Calculated properties

Compound, Space group, Theory, Hole effective mass (harmonic mean over directions) [m_0]
In₄P₃As, "Pmm2, No. 25", DFT (LDA), 0.069